crystal	space group	case	method	calculated minimum direct energy gap [eV]
indium(III) bromide	C2/m, #12	two-dimensional crystal, 2 layers	GW (G0W0@PBEsol)	5.023